At the HSE06 hybrid DFT level, ordered Hf0.5Ti0.5Ru (space group #225) (+1.2% biaxial strain in the (001) plane) (remark: without LO-TO splitting) shows a highest Γ-point phonon frequency of 236 cm-1.
According to r2SCAN meta-GGA, InAl5P4Sb2 (space group #156) (remark: without LO-TO splitting) has a highest Γ-point phonon frequency of 451 cm-1.
According to r2SCAN meta-GGA, IrRhPt10 (space group C2/m) (+4.5% biaxial strain in the (001) plane, other dimensions held) (remark: without LO-TO splitting) has a highest Γ-point phonon frequency of 155 cm-1.
According to DFT (PBEsol), Fe6AlGaSi4 (space group #139) (+1.5% uniaxial strain along [001]) (remark: without LO-TO splitting) has a highest Γ-point phonon frequency of 426 cm-1.
According to DFT-LDA, titanium arsenide (space group #187) (-1% biaxial strain in the (0001) plane) (remark: without LO-TO splitting) has a highest Γ-point phonon frequency of 296 cm-1.
According to DFT (PBEsol), platinum digermanide (space group #58) (remark: without LO-TO splitting) has a highest Γ-point phonon frequency of 255 cm-1.
According to r²SCAN+D3(BJ), selenium trioxide (space group #14) (remark: without LO-TO splitting) has a highest Γ-point phonon frequency of 1066 cm-1.
According to r2SCAN meta-GGA, Ba2As (space group Fm-3m) (remark: without LO-TO splitting) has a highest Γ-point phonon frequency of 125 cm-1.